First-principles data

r2SCAN gives WAs2O7 (P21/c) a net magnetic moment μ of 0.00 μ_B/atom. r2SCAN predicts that YInAl2O6 (Pmc21) has a density of 5.88 g/cm3, an energy relative to competing phases of 47 meV atom⁻¹ and a cohesive energy E_c of 6.15 eV per atom. r2SCAN predicts that MnAlB (Cmcm) has an E_f of -0.30 eV per atom. r2SCAN predicts that tetragonal Fe₆MoSb₄ (#139) has a net magnetic moment μ of 1.49 μ_B/atom.